DFT results

NiCo2B (Pnma) by r2SCAN meta-GGA -> shear modulus 92 GPa, Young's modulus 245 GPa